Calculated properties

According to r2SCAN meta-GGA, monoclinic ordered W₀.₃₇₅Mo₀.₆₂₅ (C2) has a mean distance d_avg of the 14 nearest atoms from the W site of 2.916 Å.